Computed values

Formula	Space group	Theory	Remark	Result	measured
CaMnSe2	I41/amd	PBE	-	crystallographic density D_x 4.553 g/cm³; average nearest-neighbour interatomic distance 2.795 Å; lattice constant a 8.038 Å; cell length c 11.42 Å; avg. NN distance at the Se site (6 neighbors) 2.850 Å	-
Pt3Cu3Al2	R-3m	PBE	-	crystallographic density D_x 11.63 g/cm³; average nearest-neighbour interatomic distance 2.529 Å; lattice constant a 4.248 Å; cell length c 22.75 Å; average distance from the Pt site to its first coordination shell 2.884 Å	-
antifluorite Mg2Ge	Fm-3m	PBEsol	-	crystallographic density D_x 3.126 g/cm³; average nearest-neighbour interatomic distance 2.755 Å; lattice constant a 6.363 Å; avg. NN distance at the Ge site (8 neighbors) 2.755 Å	density 3.08 g/cm³ (antifluorite), a = 6.378 Å
AuPd3Sn4	C2/m, monoclinic	PBEsol	-	crystallographic density D_x 10.13 g/cm³; average nearest-neighbour interatomic distance 2.715 Å; lattice constant a 13.15 Å; unit-cell edge length b 4.106 Å; cell length c 7.160 Å; cell angle beta (conventional cell) 122.8 degrees	-
Fe3Ta	Fm-3m, cubic	PBE	-	crystallographic density D_x 11.30 g/cm³; average nearest-neighbour interatomic distance 2.552 Å; lattice constant a 5.894 Å; avg. NN distance at the Fe site (8 neighbors) 2.552 Å	-
Al2BaO6Zr	R32, rhombohedral	PBE	-	crystallographic density D_x 5.604 g/cm³; average nearest-neighbour interatomic distance 2.017 Å; lattice constant a 5.402 Å; cell length c 13.32 Å; avg. NN distance at the Ba site (3 neighbors) 2.514 Å	-
Li2O2Ta	C2/m, monoclinic	PBEsol	-	crystallographic density D_x 8.409 g/cm³; average nearest-neighbour interatomic distance 1.904 Å; lattice constant a 5.078 Å; unit-cell edge length b 2.920 Å; cell length c 6.042 Å; cell angle beta (conventional cell) 90.06 degrees	-
NbTi	Cmmm, orthorhombic	PBEsol	-	crystallographic density D_x 6.918 g/cm³; average nearest-neighbour interatomic distance 2.797 Å; lattice constant a 3.222 Å; unit-cell edge length b 4.586 Å; cell length c 4.573 Å; avg. NN distance at the Ti site (14 neighbors) 2.985 Å	-
Fe2TeSe	P4mm	rVV10	not the ground state	crystallographic density D_x 6.431 g/cm³; average nearest-neighbour interatomic distance 2.372 Å; lattice constant a 3.748 Å; cell length c 5.850 Å; avg. NN distance at the Te site (4 neighbors) 2.507 Å	-
Al2CuNi	P4/mmm, tetragonal	PBE	-	crystallographic density D_x 5.768 g/cm³; average nearest-neighbour interatomic distance 2.525 Å; lattice constant a 2.934 Å; cell length c 5.892 Å; avg. NN distance at the Ni site (8 neighbors) 2.505 Å	-
NaCuI2	R-3m	r2SCAN	-	crystallographic density D_x 5.060 g/cm³; average nearest-neighbour interatomic distance 2.974 Å; lattice constant a 4.248 Å; cell length c 21.45 Å; avg. NN distance at the I site (6 neighbors) 3.040 Å	-
ClFSn	P4/nmm, tetragonal	PBE	-	crystallographic density D_x 4.716 g/cm³; average nearest-neighbour interatomic distance 2.693 Å; lattice constant a 4.031 Å; cell length c 7.505 Å; avg. NN distance at the Sn site (4 neighbors) 2.515 Å	-
Al3Ru2	P6_3/mmc, hexagonal	PBEsol	-	crystallographic density D_x 6.139 g/cm³; average nearest-neighbour interatomic distance 2.438 Å; lattice constant a 3.351 Å; cell length c 15.75 Å; average distance from the Al site to its first coordination shell 2.466 Å	-
GaN3Sc2	P4/mmm, tetragonal	PBEsol	-	crystallographic density D_x 5.231 g/cm³; average nearest-neighbour interatomic distance 2.169 Å; lattice constant a 3.116 Å; cell length c 13.19 Å; avg. NN distance at the Ga site (6 neighbors) 2.193 Å	-
CdIn8Ni	C222, orthorhombic	PBEsol	-	crystallographic density D_x 7.608 g/cm³; average nearest-neighbour interatomic distance 2.683 Å; lattice constant a 6.669 Å; unit-cell edge length b 11.09 Å; cell length c 6.434 Å; average distance from the In site to its first coordination shell 2.657 Å	-
ScGeSbTe4	Cmme	PBE	-	crystallographic density D_x 5.753 g/cm³; average nearest-neighbour interatomic distance 2.974 Å; lattice constant a 8.482 Å; unit-cell edge length b 11.85 Å; cell length c 8.609 Å	-
Al2As2GaP	Imm2, orthorhombic	PBE	-	crystallographic density D_x 3.725 g/cm³; average nearest-neighbour interatomic distance 2.418 Å; lattice constant a 4.003 Å; unit-cell edge length b 12.00 Å; cell length c 5.653 Å; avg. NN distance at the Ga site (4 neighbors) 2.450 Å	-
BGaInN3	P3m1, trigonal	PBEsol	-	crystallographic density D_x 6.095 g/cm³; average nearest-neighbour interatomic distance 1.773 Å; lattice constant a 3.100 Å; cell length c 7.769 Å; average distance from the N site to its first coordination shell 1.893 Å	-
NbO6RuSr2	P4/mmm, tetragonal	PBEsol	-	crystallographic density D_x 6.205 g/cm³; average nearest-neighbour interatomic distance 2.112 Å; lattice constant a 3.978 Å; cell length c 7.866 Å; avg. NN distance at the Ru site (6 neighbors) 1.991 Å	-
HfMoN2	P-6m2, hexagonal	LDA	-	crystallographic density D_x 12.15 g/cm³; average nearest-neighbour interatomic distance 2.165 Å; lattice constant a 2.955 Å; cell length c 5.467 Å; avg. NN distance at the Mo site (6 neighbors) 2.143 Å	-
GaAlP2	P3m1	PBE	-	crystallographic density D_x 3.156 g/cm³; average nearest-neighbour interatomic distance 2.382 Å; lattice constant a 3.884 Å; cell length c 12.78 Å; avg. NN distance at the P site (4 neighbors) 2.384 Å	-
Al2LuO6Sc	R3, rhombohedral	PBE	-	crystallographic density D_x 5.763 g/cm³; average nearest-neighbour interatomic distance 1.952 Å; lattice constant a 5.135 Å; cell length c 14.00 Å; avg. NN distance at the Lu site (6 neighbors) 2.227 Å	-
HfZr2SiO8	Pm	PBEsol	-	crystallographic density D_x 6.255 g/cm³; average nearest-neighbour interatomic distance 1.952 Å; lattice constant a 4.663 Å; unit-cell edge length b 3.130 Å; cell length c 9.408 Å; cell angle beta (conventional cell) 91.44 degrees	-
Ga2GeSb2Se7	P3m1, trigonal	r²SCAN+rVV10	-	crystallographic density D_x 5.822 g/cm³; average nearest-neighbour interatomic distance 2.682 Å; lattice constant a 3.879 Å; cell length c 22.07 Å; average distance from the Se site to its first coordination shell 2.765 Å	-